Simulation summary

| Compound | Symmetry | Theory | Remark | net magnetization [μB per atom] |
|---|---|---|---|---|
| tetragonal U3Si | - | r2SCAN+D4 | - | 0.39 |
| trigonal Ta2NiBa3O9 | P-3m1, no. 164 | HSEsol | in its own antiferromagnetic order | 0.00 |